First-principles data

Crystal & Method & Remark & Doping limit in cm⁻³ (log10) \\
\hline
WS$_2$ (dopant: Nb, doping density: 10^20.7/cm³, growth: 1100 °C at anion share 0.7) & VASP (PBEsol with hybrid band edges) & in holes, at the solubility limit & 20.44 \\
Ga-doped Ge with a doping level of 10^19.63 cm⁻³ and a growth temperature of 900 °C & VASP (PBEsol with hybrid band edges) & in holes, at the solubility limit & 20.67 \\